Simulation summary

Task: estimate the the Wannier-Mott model (on r2SCAN's masses and permittivity) result for ordered Hg0.5Cd0.25Zn0.25S (I-42m, tetragonal) (remark: by the Wannier-Mott model).
Answer: S1 exciton binding energy on the G₀W₀ band structure 0.0176 eV

Q: What does r2SCAN+rVV10 give for the (21-31) surface of LiGeCl3 (R3c)?
A: The γ_surf is 0.24 J m⁻².